When TiVO4 (space group I4_1md) is calculated with DFT-LDA, the average DOS within approximately ±0.4 eV of the Fermi level is 0.348 states/eV per atom, the spin polarization around the Fermi energy is 73.46 % and the highest spin moment of any atom is 0.904 Bohr magnetons. When the neutral Ti vacancy (site 2 of 2) in ordered Zr0.5Ti1.5N (space group Amm2) (calculated in a cell of 24 atoms) is calculated with r2SCAN meta-GGA, the average DOS within approximately ±0.4 eV of the Fermi level is 0.564 states/eV per atom. When Ti2TaMoS8 (space group Imm2) is calculated with HSE06+D3(BJ), the average DOS within approximately ±0.4 eV of the Fermi level is 0.168 states/eV per atom. When the neutral Cu vacancy in ScCu4ZnAl2 (space group P4/mmm) (calculated in a cell of 32 atoms) is calculated with DFT (PBEsol), the average DOS within approximately ±0.4 eV of the Fermi level is 0.378 states/eV per atom. We ran r2SCAN meta-GGA on substitutional Cu on the Pt site in SrPt2GaAl (space group I-4m2) (substitution level 1/10) and found that its average DOS within approximately ±0.4 eV of the Fermi level is 0.441 states/eV per atom. We ran HSE06 hybrid DFT on V3Te (space group Pm-3n) and found that its average DOS within approximately ±0.4 eV of the Fermi level is 0.465 states/eV per atom. We ran DFT-LDA on a neutral Pd antisite on the Pt site (3-fold site) in Pt2Pd4GeSi2 (space group P1) (calculated in a cell of 27 atoms) and found that its average DOS within approximately ±0.4 eV of the Fermi level is 0.227 states/eV per atom. We ran optB88-vdW on TaMo3Se7Te (space group P1) and found that its average DOS within approximately ±0.4 eV of the Fermi level is 0.360 states/eV per atom. We ran r2SCAN meta-GGA on Hf3Zr2C3N2 (space group P1) and found that its average DOS within approximately ±0.4 eV of the Fermi level is 0.210 states/eV per atom. We ran HSE06 hybrid DFT on substitutional Ca on the Ba site (6-fold site) in barium chromate(V) (space group R-3m) (substitution level 1/6) (remark: doubtful: the cells may differ in a second way, such as a distortion that only some of them made, so their differences needn't come from the stated change) and found that its average DOS within approximately ±0.4 eV of the Fermi level is 0.000 states/eV per atom. When a neutral interstitial C atom in BaPd2Bi3 (space group R-3m) (calculated in a cell of 24 atoms) is calculated with DFT (PBEsol), the average DOS within approximately ±0.4 eV of the Fermi level is 0.472 states/eV per atom. When Y3Cu7Zn2 (space group C2/m) is calculated with HSE06 hybrid DFT, the average DOS within approximately ±0.4 eV of the Fermi level is 0.456 states/eV per atom. When a neutral Ta antisite on the Ti site in Ba2TiTaO6 (space group Fm-3m) (calculated in a cell of 40 atoms) is calculated with r2SCAN+SOC (remark: doubtful), the average DOS within approximately ±0.4 eV of the Fermi level is 0.239 states/eV per atom. We ran r2SCAN meta-GGA on In substituting for Mg (8-fold site) in Mg4Ag3Ga (space group P4/mmm) (1 in 16) (remark: doubtful) and found that its average DOS within approximately ±0.4 eV of the Fermi level is 0.309 states/eV per atom. When FeNiSe4 (space group P2_1/c) is calculated with BEEF-vdW, the average DOS within approximately ±0.4 eV of the Fermi level is 0.632 states/eV per atom, the spin polarization around the Fermi energy is -0.22 % and the highest spin moment of any atom is 0.265 Bohr magnetons. When W substituting for Zr in Hf2ZrNbN4 (space group P-6m2) (1 in 4) is calculated with r2SCAN+SOC, the average DOS within approximately ±0.4 eV of the Fermi level is 0.340 states/eV per atom.